aqueous conversion of [Te(C3H3O4)(OH)3] (seesaw, singlet, ligand bound by 1 carboxyl O, protonated at carboxyl O) to [Te(C3H3O4)(OH)3(H2O)] (square pyramidal, singlet, ligand bound by 1 carboxyl O, protonated at carboxyl O), balanced by liquid water; ligand, in any protonation state: malonate / PBE0-D3(BJ)/SMD//B3LYP-D4 with no outer waters (remark: not checked against measurements) / standard Gibbs energy change at 25 °C: 20.1 kJ/mol